{"compound": "K3BiO4", "space_group": "P-1, no. 2", "method": "r2SCAN meta-GGA", "ratio of bulk modulus to shear modulus": 2.12, "longitudinal acoustic velocity [km s⁻¹]": 3.82, "transverse acoustic velocity [km s⁻¹]": 2.06, "average sound velocity [km s⁻¹]": 2.30, "Debye temperature [K]": 256, "minimum phonon thermal conductivity [W/m-K]": 0.62}